{"formula": "Sc2Mn3Zn4", "sg": "Fmmm, No. 69", "xc": "PBEsol", "volume [Å³/atom]": 14.0}
{"formula": "Ba4CuAu2", "sg": "C2/m, No. 12", "xc": "r2SCAN+SOC", "remark": "doubtful: it includes the strain energy of another functional's geometry", "energy of formation [eV/atom]": -0.43}
{"formula": "MnCu2TeO6", "sg": "R3, No. 146", "case": "Mn_Cu^0 (6-fold site), 40 atoms per supercell", "xc": "PBEsol", "mean outward shift of the defect site's first shell of neighbours [Å]": -0.153, "largest shift of a host atom [Å]": 0.265}
{"formula": "HCdOF", "sg": "Pmn2_1, No. 31", "xc": "r2SCAN+rVV10", "energy of formation [eV/atom]": -1.71}
{"formula": "BaAgSi(11-20) surface", "sg": "P6_3/mmc, No. 194", "case": "8.7 Å thick film", "xc": "HSE06", "density of states within about 0.2 eV of the Fermi level [states/eV per atom]": 0.695}
{"formula": "RhCu4Zn5", "sg": "P4/mmm", "case": "(101) surface, 5.8 Å film", "xc": "r2SCAN+SOC", "remark": "doubtful: it includes the strain energy of another functional's geometry", "surface energy [J/m2]": 1.69}
{"formula": "Sn6GeO8", "sg": "P6_3mc, No. 186", "case": "Ge_i^0, 30 atoms per supercell", "xc": "HSE06", "calculated widest gap near the Fermi level [eV]": 1.609, "calculated gap between filled and empty levels [eV]": 0.115}
{"formula": "Cs3IrO4", "sg": "I4/mmm, No. 139", "case": "S_O, on 1 of 16 sublattice sites", "xc": "HSE06", "substitution energy [eV]": 1.48}
{"formula": "TaV2W3(1 0 1) surface", "sg": "P4/mmm, No. 123", "case": "11.8 Å thick film", "xc": "r2SCAN+SOC", "density of states within about 0.2 eV of the Fermi level [states/eV per atom]": 0.797}
{"formula": "Hf5MnSb2", "sg": "I4/mcm", "case": "(101) surface, 9.8 Å film", "xc": "r2SCAN", "remark": "doubtful", "work function [eV]": 3.65}
{"formula": "Zr2V3Pt", "sg": "P63/mmc", "case": "neutral V-on-Zr antisite, 36-atom cell, from the pure elements", "xc": "r2SCAN", "defect formation energy [eV]": 1.15}
{"formula": "SrCa3Zr4O12", "sg": "Pm, No. 6", "xc": "MS0", "median energy of the optical transitions [eV]": 8.843}
{"formula": "Si2CGe", "sg": "Cmm2, No. 35", "case": "As_Ge (site 2 of 2), 25% As-doped", "xc": "SCAN", "density of states within about 0.4 eV of the Fermi level [states/eV per atom]": 0.129}
{"formula": "rock-salt lead telluride", "sg": "Fm-3m", "case": "Er at the Pb position, 1 in 16", "xc": "PBEsol", "remark": "doubtful", "net spin moment of the cell [μB]": 2.435, "largest spin moment on one atom [μB]": 2.395}
{"formula": "Mg15Bi", "sg": "P-6m2, No. 187", "case": "Li_Mg (site 2 of 5), on 1 of 30 sublattice sites", "xc": "PBEsol", "density of states within about 0.4 eV of the Fermi level [states/eV per atom]": 0.436}
{"formula": "ScHfRuCo(1 1 0) surface", "sg": "F-43m, No. 216", "case": "6.7 Å thick film", "xc": "HISS+SOC", "calculated band gap [eV]": 0.00}